trigonal In₄Al₂PAs₅ (P3m1, trigonal)
functional: PET-OMat-S+D3(BJ) (machine-learned potential)
second-order elastic constant C44: 24.51 GPa
ν_VRH: 0.296
Vickers hardness H_V from an empirical formula: 4.354 GPa
v_L (polycrystal): 4.512 km/s
aggregate shear-wave velocity V_S: 2.429 km/s
elastic-constant Debye temperature T_D: 272.5 K

tetragonal In₇P₅As₂ (I4̄m2, tetragonal)
functional: GFN1-xTB (tight binding)
second-order elastic constant C44: 26.50 GPa
ν_VRH: 0.348
Vickers hardness H_V from an empirical formula: 3.216 GPa
v_L (polycrystal): 4.334 km/s
aggregate shear-wave velocity V_S: 2.091 km/s
elastic-constant Debye temperature T_D: 233.3 K